DFT results

With HSE06+D3(BJ), we obtain for In4Se3S (R3m) a calculated lowest direct bandgap of 1.246 eV, a m_h* (harmonic average over directions) of 0.262 m_e, a polycrystalline shear modulus in the Voigt-Reuss-Hill approximation of 18.86 GPa, an E_VRH of 47.63 GPa, an elastic stiffness c11 of 78.42 GPa and an elastic stiffness c12 of 26.00 GPa.
With DFT (PBEsol), we obtain for orthorhombic Al₃PSb₂ (#44) (+1.5% biaxial strain in the (001) plane) a calculated lowest direct bandgap of 0.831 eV.
Calculations on rhombohedral WY₆O₁₂ (#148) with HSE06 hybrid DFT yield a calculated lowest direct bandgap of 4.777 eV.
With DFT (PBEsol), we obtain for cubic Sr₃AsBr₃ (#221) a calculated lowest direct bandgap of 1.363 eV.
Calculations on SnSi2 (I41/amd) with r2SCANh yield a calculated lowest direct bandgap of 0.685 eV.
Calculations on wurtzite BeTe (-1.2% biaxial strain in the (0001) plane) with PBEsol+D3 yield a calculated lowest direct bandgap of 3.031 eV. Experimentally, unstrained BeTe (F-43m) has a smallest direct gap of 4.1 eV (298 K).
Calculations on trigonal Al₆PAs₂Sb₃ (#156) with M05 yield a calculated lowest direct bandgap of 1.578 eV.
With HSE06 hybrid DFT, we obtain for rhombohedral BiBaO₃ (#148) (+1.5% biaxial strain in the (11-20) plane) (remark: doubtful: the cells may differ in a second way, such as a distortion that only some of them made, so their differences needn't come from the stated change) a calculated lowest direct bandgap of 2.035 eV and a strain energy E_s of 1.651 meV/atom.
Calculations on YSc2In2N5 (R-3m) (-2.25% biaxial strain in the (0001) plane, other dimensions held) with HSE06 hybrid DFT yield a calculated lowest direct bandgap of 2.890 eV.
With DD-r2SCANH, we obtain for BaC2 (C2/m) a calculated lowest direct bandgap of 4.755 eV.
With DSH, we obtain for AlSc2In3N6 (P3m1) a calculated lowest direct bandgap of 2.913 eV.
With WC, we obtain for tetragonal HgRbF (#129) a calculated lowest direct bandgap of 1.937 eV.
Calculations on monoclinic BiAlSe (#11) (-2.4% uniaxial strain along [010]) with HSE06+D3(BJ) yield a calculated lowest direct bandgap of 0.940 eV, a strain energy E_s of 3.706 meV/atom and a σ_uniaxial (tensile > 0) of -1.761 GPa.
Calculations on tetragonal Al₂CS (#115) with HSE06 hybrid DFT yield a calculated lowest direct bandgap of 2.292 eV.
With r2SCAN meta-GGA, we obtain for trigonal Cd₂MgS₂Te (#156) (+4.5% biaxial strain in the (0001) plane) a calculated lowest direct bandgap of 0.838 eV.
With DD-r2SCANH, we obtain for Li2Ga2S3Se (C2) (+6.75% shear strain between [001] and [010]) a calculated lowest direct bandgap of 4.629 eV.